DFT results

Within HSE06 ΔSCF, a Si atom (bonded to 3 O at 1.62 to 1.64 Å and 1 Si at 2.41 Å; 0.2 Å into the Si from the interface) in a stack of atomistic model 2 of SiO₂ on the (001) surface of silicon (remark: atoms' shifts narrowly missed their lab check; one small model of the interface; the frozen core made Si's shifts 12% too large in test molecules) is found to have a core-level Si 2p binding-energy shift (relative to the mean line inside the Si) of 2.65 eV.